Calculated properties

With PBEsol, we obtain for BaSrPt2P2 in P-3m1 a volume of 22.6 Å³/atom.
With AM05, we obtain for tetragonal ordered CsI0.5Br0.5 in #123 (superlattice with 1/1 periodicity) a volume of 45.5 Å³/atom.
With WC, we obtain for trigonal In3PSb2 in #156 a volume of 32.0 Å³/atom.
With PET-OMat-S (machine-learned potential), we obtain for B1 HfC a volume of 12.5 Å³/atom.